Calculated properties

optB88-vdW//rev-vdW-DF2 run on CHCCHCCF2(ads) → CCCHCCF2(ads) + H(ads) on Al/Cu-terminated θ-CuAl2(101) (remark: not checked against measurements) finished: reaction energy (each species adsorbed separately) = 0.25 eV
r²SCAN run on Ti_Al substitutional defect at the coincidence interface between IrAl(110) and O-terminated SiO2(0001) (α-quartz), solute coverage 1 atom per 1.27 nm², 10:6 coincidence cell, 0° rotation, SiO2 strained 1.4% and -0.6% (remark: not checked against measurements; an idealized interface, with no sites tried inside the SiO2; the partner has distorted; the host has moments that may be an artifact; the conductor would break within itself first; the fracture surfaces are metastable; the bare oxygen-rich face may have a lower form) finished: free-surface segregation energy from a substitutional site in bulk IrAl (negative if bound) (solute on the IrAl fracture surface) = -0.60 eV
RPBE ΔSCF on r2SCAN+rVV10 geometries run on bare Cu(111), Si atom (bonded to 3 O and C) of intact adsorbed SiMe(OMe)3, coverage 1.14 per nm² (remark: its lab check passed, but had no case like this; the hole is probably overscreened in this small cell) finished: core-level Si 2p3/2 binding energy (from the Fermi level, calibrated to one measured line) = 102.64 eV
PBEsol ΔSCF on r2SCAN+rVV10 geometries run on clean TiN(100), C atom (in C6H5CoO; bonded to H, 2 C and Co; one of 5 alike) of the adsorbed product of the step CoCp(CO)2 → Co(C5H5)(CO)* + CO*, surface coverage 0.86 nm⁻² (remark: its lab check passed, but had no case like this; the product may have lower forms) finished: core-level C 1s binding energy (from the Fermi level, calibrated to one measured line) = 284.65 eV
BEEF-vdW + harmonic transition-state theory on rescaled rev-vdW-DF2 geometries and vibrations run on outward diffusion of N at the Sc-terminated ScSi(010) surface, axes c < a < b, the most weakly bound atom of an adsorbed layer of 10.3 N atoms/nm² (6 per cell), with the others left on the surface, from its most stable site 2.15 to 4.3 Å deep to that up to 2.15 Å deep (remark: not checked against measurements; a host atom moved far off its site) finished: log10 of the rate constant in s⁻¹ (200 °C) = -0.1, log10 of the rate constant in s⁻¹ (300 °C) = 2.1, log10 of the rate constant in s⁻¹ (400 °C) = 3.7
r2SCAN+rVV10 run on wurtzite-type Al0.86Sc0.14N(0001) layer contacted on both sides by grounded WSi2(110) electrodes, 8 cation planes thick, ordered alloy with zigzag chains of the rarer cation, tetragonal WSi2 strained to fit the film, abrupt single-domain model (remark: not checked against measurements) finished: mean out-of-plane polar cation-anion offset in the bulk = 0.56 Å
r2SCAN on r2SCAN+rVV10 geometries run on 2H-MoSe2 (P63/mmc) with 6.25% of the Se atoms replaced by Cl (2.0×10²¹ cm⁻³), layered bulk, q = 0 dopants in a periodic supercell, cell fixed at the host r2SCAN+rVV10 lattice, dopant site 3m, spin-orbit coupling not included (remark: the same calculation in HSE06 missed its lab check; another form is close in energy, and other methods may prefer it) finished: optical effective mass (undoped host with as many electrons in rigid bands) = 0.781 m_e, unscreened plasma energy (undoped host with as many electrons in rigid bands) = 1.89 eV
LAK on r2SCAN geometries run on InAlP2:Se (space group P-4m2) with Se substituting 3.12% of P, [Se_P] = 6.8×10²⁰ cm⁻³, chemically ordered alloy, periodic neutral impurities, r2SCAN lattice of the undoped host, spin-orbit coupling neglected (remark: not checked against measurements) finished: Fermi level above the conduction band edge (undoped host with as many electrons in rigid bands) = 0.248 eV, density of states at the Fermi level (undoped host with as many electrons in rigid bands) = 5.2e+21 per eV per cm³
PBE0-D3(BJ)/SMD//B3LYP-D4 run on H3O⁺-assisted hydrolysis of Al(OH)2(H2O)–AsH2 (a cluster mimicking AlAs) at the Al–As bond in water, hydrolytic pathway, 1 M etchant, 3 added explicit waters (remark: this method missed its lab check; the metal has fewer neighbors than in many solids, so may react far more easily than its film; the metal may hold too few waters; ωB97M-V's barriers on metals are below measured ones) finished: Gibbs energy barrier at 25 °C (largest rise from the reactants or any minimum reached first) = 56.6 kJ/mol, log10 of the Eyring rate per bond in s⁻¹ (25 °C, 1 mol/L of etchant) = 2.9
B2GP-PLYP-D3(BJ)//ωB97X-D3(BJ) run on gas-phase dissociative ionization e⁻ + Sn(hmds)(OH) → Sn(OH)⁺ + hmds + 2 e⁻, hmds: bis(trimethylsilyl)amido (remark: not checked against measurements) finished: thermochemical threshold energy at 0 K = 10.37 eV
transition-state theory with Eckart tunneling on r2SCAN-D4//ωB97X-D3(BJ) run on bimolecular gas-phase abstraction step O + Ta(CH3O)5 → Ta(CH3O)4(HCHO) + OH (remark: not checked against measurements; overstated, as the saddle lies below the reactants) finished: log10 of the rate constant in cm³ molecule⁻¹ s⁻¹ (100 °C, high-pressure limit) = -9.2, log10 of the rate constant in cm³ molecule⁻¹ s⁻¹ (200 °C, high-pressure limit) = -9.2, log10 of the rate constant in cm³ molecule⁻¹ s⁻¹ (300 °C, high-pressure limit) = -9.2, log10 of the rate constant in cm³ molecule⁻¹ s⁻¹ (400 °C, high-pressure limit) = -9.1
HSE run on tetragonal STO (I4/mcm, no. 140), Pt on the Ti site (Pt(Ti)), charge +1, spin 1/2, about C1 symmetry, nucleus: Pt with 6 O at 1.93 to 1.99 Å, part of the defect and with the most spin (remark: transition-metal guests' couplings missed their lab check; some of the distortion may be the host's own; the orbital term is left out, and may be large) finished: axial ¹⁹⁵Pt hyperfine coupling b (A∥ = a + 2b) = -216 MHz
rev-vdW-DF2 run on reaction Ir(cod)(Cp)* → Ir(cod)* + (Cp)* on Ir(111) precovered with 5.6 NH per nm², 1.61 nm² cell, cod: 1,5-cyclooctadiene (remark: the layer has a lower arrangement that the search missed; the search may have missed a lower arrangement of the layer; the saddle is mainly another motion than the bond's breaking) finished: Ir-C distance in the transition state (breaking bond) = 2.27 Å, magnitude of the transition state's imaginary frequency (rigid slab) = 59 cm-1, net Bader charge on the adsorbate in the transition state = -0.05 e, zero-point correction to the forward barrier = -0.15 eV
r2SCAN+rVV10 run on AlMe2(OiPr) adsorbed on bare θ-TaN(0001), ending in Ta, coverage 1.12 per nm², intact (remark: the surface is metastable, as it has a lower form; at best metastable, as a reacted form is lower in r2SCAN+rVV10) finished: shortest bond from adsorbate Al to surface Ta = 2.77 Å, shortest bond from adsorbate C to surface Ta = 2.43 Å, shortest bond from adsorbate H to surface Ta = 2.12 Å, shortest bond from adsorbate O to surface Ta = 2.06 Å, largest change in Al-O bond length on adsorption = 0.159 Å, largest change in Al-C bond length on adsorption = 0.139 Å
binary-encounter-Bethe (BEB) theory on G0W0 levels//ωB97X-D3(BJ) run on gaseous ReF6, name: rhenium hexafluoride (remark: not checked against measurements) finished: total electron-impact ionization cross section at 100 eV = 11.0 Å², total electron-impact ionization cross section at 200 eV = 10.3 Å², total electron-impact ionization cross section at 500 eV = 6.92 Å², total electron-impact ionization cross section at 1000 eV = 4.44 Å²
TASK run on an O vacancy with added S near the interface of amorphous HfO2 on amorphous In2O3, 0.0 Å into the amorphous HfO2 from interface 1 (remark: one site in one model; shallow levels aren't counted; the defect moves or rebonds away from this site; includes a wider rearrangement of the stack; a more oxidized form may be more stable; its depth differs with its charge) finished: stable charge with the Fermi level at the VBM of amorphous In2O3 = 6 e, stable charge with the Fermi level at the CBM of amorphous In2O3 = 0.00 e
transition-state theory with Eckart tunneling on PW6B95-D3(BJ)//ωB97X-D3(BJ) run on the gas-phase ligand exchange Mo(CH2CHCH2)4 + SiH3N(CH3)2 → Mo(CH2CHCH2)3(N(CH3)2) + SiH3CH2CHCH2 (remark: not checked against measurements; part of the path wasn't followed, so the barrier may be higher) finished: log10 of the rate constant in cm³ molecule⁻¹ s⁻¹ (100 °C, high-pressure limit) = -43.1, log10 of the rate constant in cm³ molecule⁻¹ s⁻¹ (200 °C, high-pressure limit) = -37.4, log10 of the rate constant in cm³ molecule⁻¹ s⁻¹ (300 °C, high-pressure limit) = -33.6, log10 of the rate constant in cm³ molecule⁻¹ s⁻¹ (400 °C, high-pressure limit) = -30.9
HSE run on N on O's site in a stack of amorphous HfO2 between TiN(001) electrodes, 4.5 Å from the electrode's outer plane at interface 1, in the amorphous HfO2, at a site bonded to 3 Hf, 8.6×10¹³ per cm² (remark: one site in one model; the defect moves or rebonds away from this site; includes a wider rearrangement of the stack; not checked against measurements) finished: formation energy at the electrode's Fermi level (against N2 molecules and O2 molecules) = 2.90 eV
rev-vdW-DF2 run on carbon in-diffusion at the Ni-terminated δ-Ni2Si(100) surface, axis convention b < a < c, θ(C) = 1.9 nm⁻², hop from the preferred site 0–2.15 Å deep to the preferred site 2.15–4.3 Å deep (remark: not checked against measurements; the saddle leads to a state with a displaced host atom) finished: overall barrier (without zero-point energy) = 1.58 eV, zero-point correction to the barrier = 0 eV, rate prefactor (300 °C) = 4.8e+12 s⁻¹
HSE run on wurtzite zinc oxide, Ag on the Zn site adjacent to a vacancy on the O sublattice (Ag(Zn)–V(O)), charge 0, spin 1/2, about Cs symmetry, nucleus: O with 4 Zn at 1.94 to 2.01 Å, 4.06 Å from the atom with the most spin, mean of 2 alike (remark: this charge is never the stable one) finished: isotropic ¹⁷O hyperfine coupling a = -13.6 MHz, axial ¹⁷O hyperfine coupling b (A∥ = a + 2b) = -4.37 MHz, quadrupole coupling eQVzz/h of ¹⁷O = -0.81 MHz, field-gradient asymmetry η = 0.11, net spin on the atom (in its Voronoi cell) = 0.027 electrons, net s spin on the atom (in its PAW sphere) = 0.002 electrons
ωB97M-V/SMD//B3LYP-D4 run on aqueous oxidation of the Si-Si bond of SiF3-SiH2PH2 (a cluster model of phosphorus-doped silicon) by H2O2, 3 additional explicit water molecules, 1 M etchant, stepwise oxidation (remark: this method missed its lab check) finished: electronic energy of the product complex relative to the separated reactants = -590.2 kJ/mol
ωB97X-D3(BJ) run on gaseous Fe(acac)3⁻, quintet, anion of: tris(acetylacetonato)iron finished: shortest Fe-O distance (center to ligand) = 2.106 Å, longest Fe-O distance (center to ligand) = 2.146 Å, smallest O-Fe-O angle = 84 degrees, largest O-Fe-O angle = 179 degrees
rev-vdW-DF2 run on PH2 adsorbed on the Al/Ru-terminated RuAl(110) surface (remark: this method missed its lab check) finished: formation energy (against PH3(g) and H2(g)) = -2.08 eV
r2SCAN on r2SCAN+rVV10 geometries run on fluorinated anatase TiO2(101) surface holding 5.2 bridging and 5.2 terminal F per nm², I atom (in H2ISi; bonded to Si) of reacted SiH2I2 (split into FH2ISi (with F from the slab, with no bond to the surface) and I (on Ti)), surface coverage 0.86 nm⁻² (remark: other products may be lower) finished: Bader charge of I (ground state) = -0.55 e, Bader charge of I (with the core hole, counting its charge) = 0.16 e, adsorbate's gain of Bader electrons with the core hole (which overstates the charge transfer) = 0.15
transition-state theory on PBEsol with r2SCAN+rVV10's prefactor run on Cu monomer at an A step (square microfacet) on Re(0001) (remark: the same calculation in r2SCAN+rVV10 missed its lab check on barriers; the prefactor is assumed, and may be tenfold off) finished: rate per path of descending the step by exchange (25 °C) = 0.0087 s⁻¹, rate per path of descending the step by exchange (100 °C) = 6.9 s⁻¹, rate per path of descending the step by exchange (250 °C) = 14000 s⁻¹, rate per path of descending the step by exchange (400 °C) = 940000 s⁻¹
PBEsol on HSE06 geometries run on ordered Hf0.5Zr0.5O2 (Pc, no. 7), Mg on the Hf site adjacent to W on the Hf site (Mg(Hf)–W(Hf)), polar orthorhombic phase, Hf and Zr in alternate (001) planes, charge +1, spin 1/2, about C1 symmetry, nucleus: W with 7 O at 1.77 to 2.27 Å, part of the defect, 3.77 Å from the atom with the most spin (remark: transition-metal guests' couplings missed their lab check; the PAW potential made test molecules' isotropic parts too large; the isotropic part lacks core polarization) finished: isotropic ¹⁸³W hyperfine coupling a = -1.09 MHz
RPBE on r2SCAN geometries run on cubic Ni3Si (trinickel silicide) (Pm-3m, no. 221), migration of the Al interstitial (remark: not checked against measurements; a lower, disordered structure isn't counted) finished: migration barrier (within the (100) plane) = 0.96 eV, migration barrier (in all three dimensions) = 1.12 eV, solution energy at the highest saddle (against bulk Al) = 3.44 eV
binary-encounter-Bethe (BEB) theory on G0W0 levels//ωB97X-D3(BJ) run on gaseous SnF3I, name: trifluoroiodotin (remark: not checked against measurements) finished: electron-impact ionization rate coefficient (Maxwellian electrons, kT = 2 eV) = 1.5e-16 m³/s, electron-impact ionization rate coefficient (Maxwellian electrons, kT = 3 eV) = 1.5e-15 m³/s, electron-impact ionization rate coefficient (Maxwellian electrons, kT = 5 eV) = 1.2e-14 m³/s, electron-impact ionization rate coefficient (Maxwellian electrons, kT = 10 eV) = 6.7e-14 m³/s
r2SCAN on a learned potential's geometries run on an extra B atom in amorphous TiN, mean over cells (remark: an unconverged hop may be higher; a learned potential made the glass) finished: mean hop length along the easiest endless path = 1.1 Å
PBEsol on r2SCAN+rVV10 geometries run on a free-standing (001) film of 6 cation layers cut from monoclinic (P21/c) ZrO2, 2×1 cell, bare, doped with 2 Nd for Zr and 1 O vacancy per 54 Å² cell, dopants in the middle layers (remark: not checked against measurements; the doped film is only metastable; includes a rearrangement of a face) finished: solution energy (taking up hexagonal Nd2O3 and giving off monoclinic ZrO2) = 0.294 eV per Nd, magnitude of the change on doping in the vacuum-level step = 0.51 eV
r2SCAN+rVV10 run on Mg3CdTe4 (P-43m), Si on Te's site, an ordered alloy finished: Bader charge of the Si atom (defect charge +4) = 0.29 e, Bader charge of the Si atom (defect charge +2) = 0.07 e, Bader charge of the Si atom (defect charge 0) = -1.15 e, Bader charge of the Si atom (defect charge -1) = -1.55 e, Bader charge of the Si atom (defect charge -2) = -1.91 e
HISS run on nitrogen on the oxygen site with added hydrogen near the interface of a-Al2O3 on a-InGaZnO4, within non-crystalline InGaZnO4, 0.6 Å from interface no. 2 (remark: one site in one model; not checked against measurements) finished: binding energy (positive if bound) relative to a free H atom (charge 0 before and after) = 4.56 eV, binding energy (positive if bound) relative to a free H atom (Fermi level at the CBM of amorphous InGaZnO4) = 3.92 eV